Simulation summary

abstraction reaction ReF6 + CH3 → ReF5 + CH3F in the gas phase by CCSD(T)//ωB97X-D3(BJ) (remark: the same calculation in ωB97M-V missed its lab check on transition metals' reaction enthalpies; strong spin-orbit coupling is left out) → reaction enthalpy at 298 K -94.8 kJ/mol
gas-phase Rh(C2H4)2(acac) + CH3OH oxidative addition yielding RhH(C2H4)2(CH3O)(acac), acac: acetylacetonate by ωB97M-V//ωB97X-D3(BJ) (remark: this method missed its lab check on transition metals' reaction enthalpies) → reaction enthalpy at 298 K 92.3 kJ/mol, Gibbs energy of reaction at 100 °C and 1 bar 153.0 kJ/mol, Gibbs energy of reaction at 200 °C and 1 bar 169.4 kJ/mol, Gibbs energy of reaction at 300 °C and 1 bar 185.7 kJ/mol, Gibbs energy of reaction at 400 °C and 1 bar 201.9 kJ/mol
abstraction reaction Hf(CH3O)4 + CH3 → Hf(CH3O)3(HCHO) + CH4 in the gas phase by PBE0-D3(BJ)//ωB97X-D3(BJ) (remark: the same calculation in ωB97M-V missed its lab check on transition metals' reaction enthalpies) → reaction enthalpy at 298 K -48.3 kJ/mol
ligand-exchange pathway from HfH2Cl2 + SiH4 to HfH3Cl + SiH3Cl in the gas phase by PBE0-D3(BJ)//ωB97X-D3(BJ) (remark: not checked against measurements) → reaction enthalpy at 298 K 132.9 kJ/mol
gas-phase ligand exchange Hf(N(CH3)2)3Cp + BH3 → HfH(N(CH3)2)2Cp + BH2N(CH3)2 by ωB97M-V//ωB97X-D3(BJ) (remark: not checked against measurements) → reaction enthalpy at 298 K -82.8 kJ/mol, Gibbs energy of reaction at 100 °C and 1 bar -87.8 kJ/mol, Gibbs energy of reaction at 200 °C and 1 bar -89.8 kJ/mol, Gibbs energy of reaction at 300 °C and 1 bar -91.8 kJ/mol, Gibbs energy of reaction at 400 °C and 1 bar -93.9 kJ/mol
insertion channel of the gas-phase GeH2 + SiCl(CH3)3 reaction leading to CH3GeH2SiCl(CH3)CH3 by PW6B95-D3(BJ)//ωB97X-D3(BJ) → reaction enthalpy at 298 K -144.9 kJ/mol
gas-phase abstraction Ni(EtCp)2 + F → Ni(cyclo[C(CHCH3)CHCHCHCH])(EtCp) + HF by ωB97M-V//ωB97X-D3(BJ) (remark: this method missed its lab check on transition metals' reaction enthalpies) → reaction enthalpy at 298 K -212.6 kJ/mol, Gibbs energy of reaction at 100 °C and 1 bar -215.4 kJ/mol, Gibbs energy of reaction at 200 °C and 1 bar -216.4 kJ/mol, Gibbs energy of reaction at 300 °C and 1 bar -217.5 kJ/mol, Gibbs energy of reaction at 400 °C and 1 bar -218.5 kJ/mol
abstraction reaction MoI4 + CH3 → MoI3 + CH3I in the gas phase by PBE0-D3(BJ)//ωB97X-D3(BJ) (remark: the same calculation in ωB97M-V missed its lab check on transition metals' reaction enthalpies) → reaction enthalpy at 298 K -10.5 kJ/mol
gas-phase protolysis MoO2(acac)2 + HN(CH3)2 → MoO2(N(CH3)2)(acac) + Hacac, Hacac: acetylacetone (enol), acac: acetylacetonate by PW6B95-D3(BJ)//ωB97X-D3(BJ) (remark: the same calculation in ωB97M-V missed its lab check on transition metals' reaction enthalpies) → reaction enthalpy at 298 K 43.8 kJ/mol
addition reaction WOCl4 + HBr → W(OH)BrCl4 in the gas phase by PBE0-D3(BJ)//ωB97X-D3(BJ) (remark: not checked against measurements) → reaction enthalpy at 298 K 22.7 kJ/mol
insertion channel of the gas-phase SiF2 + ZrF4 reaction leading to Zr(SiF3)F3 by r2SCAN-D4//ωB97X-D3(BJ) (remark: the same calculation in ωB97M-V missed its lab check on transition metals' reaction enthalpies; a species has a lower isomer) → reaction enthalpy at 298 K -65.6 kJ/mol
ligand-exchange pathway from WHF5 + SiH4 to WH2F4 + SiH3F in the gas phase by CCSD(T)//ωB97X-D3(BJ) (remark: not checked against measurements) → reaction enthalpy at 298 K -41.2 kJ/mol
insertion channel of the gas-phase GeH2 + WOCl4 reaction leading to WO(GeH2Cl)Cl3 by r2SCAN-D4//ωB97X-D3(BJ) (remark: the same calculation in ωB97M-V missed its lab check on transition metals' reaction enthalpies) → reaction enthalpy at 298 K -178.8 kJ/mol
the gas-phase protolysis Ta((CH3)3CN)(N(CH3)2)3 + N2H4 → Ta((CH3)3CN)(N(CH3)2)2(NH2NH) + HN(CH3)2 by PBE0-D3(BJ)//ωB97X-D3(BJ) (remark: the same calculation in ωB97M-V missed its lab check on transition metals' reaction enthalpies) → reaction enthalpy at 298 K -21.9 kJ/mol
ligand-exchange pathway from ScBr3 + SiCl4 to ScBr2Cl + SiBrCl3 in the gas phase by r2SCAN-D4//ωB97X-D3(BJ) (remark: not checked against measurements) → reaction enthalpy at 298 K 8.3 kJ/mol
gas-phase abstraction Ir(cod)Cp + H → Ir(cyclo[CH2CH2CHCHCH2CHCHCH])Cp + H2, cod: 1,5-cyclooctadiene by PW6B95-D3(BJ)//ωB97X-D3(BJ) (remark: the same calculation in ωB97M-V missed its lab check on transition metals' reaction enthalpies) → reaction enthalpy at 298 K -55.8 kJ/mol